Calculated properties

crystal & symmetry & theory & result \\
\hline
NiB$_4$ & No. 166 & r2SCAN+rVV10 & interfacial adhesion work W$_{adh}$ with Cu(001) at the r²SCAN+rVV10 level 3.65 J m-2; r2SCAN+rVV10 interfacial energy with Cu(001) 0.94 J m-2; wetting ratio W$_{ad}$/2γ with Cu(001) (r²SCAN+rVV10) 0.89 \\
ThTaN$_3$ & No. 62 & r2SCAN+rVV10 & interfacial adhesion work W$_{adh}$ with Cu(001) at the r²SCAN+rVV10 level 1.29 J m-2; r2SCAN+rVV10 interfacial energy with Cu(001) 2.82 J m-2; wetting ratio W$_{ad}$/2γ with Cu(001) (r²SCAN+rVV10) 0.32 \\
Y2ZrN3 & P-3m1 & r2SCAN+rVV10 & interfacial adhesion work W$_{adh}$ with Cu(001) at the r²SCAN+rVV10 level 2.10 J m-2 \\
Y$_3$HfN$_4$ & No. 65 & r2SCAN+rVV10 & interfacial adhesion work W$_{adh}$ with Cu(001) at the r²SCAN+rVV10 level 2.21 J m-2 \\